Computed values

| Crystal | Case | Functional | Remark | Result |
|---|---|---|---|---|
| AlMe2Cl adsorbed on amorphous SiO2 with 4.1 Si-CH3 per nm² | coverage 0.69 per nm², intact | r2SCAN+rVV10 | one small patch, and a learned potential made the glass | net Bader charge on the adsorbate 0.02 e; vacuum level shift on adsorption 0.81 eV |
| non-crystalline Al₂O₃ layer over a non-crystalline InGaZn₄O₇ underlayer | Al atom (bonded to 4 O at 1.74 to 1.96 Å; 1.7 Å from the defect's centre; 3.4 Å into the amorphous Al2O3 from the interface) at an O vacancy (charge 0; 5.1 Å into the amorphous Al2O3 from the interface) in a stack | r2SCAN ΔSCF on HSE06 geometries | atoms' shifts narrowly missed their lab check; one small model of the interface; the frozen core made Al's shifts 12% off in test molecules | core-level Al 2p binding-energy shift (relative to the same atom without the defect) -0.60 eV |
| gas-phase electron–CH₂SiH₃ collision process yielding the SiH₂CH₂⁺ fragment ion, a neutral H atom and 2 free electrons | parent molecule: silylmethyl radical | ωB97M-V//ωB97X-D3(BJ) | not checked against measurements | thermochemical threshold energy at 0 K 10.99 eV |
| the gas-phase dissociation Si(OMe)3(OiPr)⁺ → Si(OMe)3⁺ + OiPr | - | ωB97M-V//ωB97X-D3(BJ) | not checked against measurements | dissociation energy at 0 K 2.12 eV |